Formula, Space group, Functional, Result
SiSe2, I-42d, GW (G0W0 from HSE06), theoretical smallest valence-to-conduction band gap at the same k-point 3.978 eV
Mo3W2Ru, P4/mmm, SevenNet-0 (machine-learned potential), arithmetic mean of the Voigt and Reuss shear moduli 26.37 GPa; isotropic Young's modulus in the Voigt–Reuss–Hill (VRH) scheme 76.67 GPa; c11 329.9 GPa; c12 262.7 GPa; c13 249.8 GPa; c33 317.1 GPa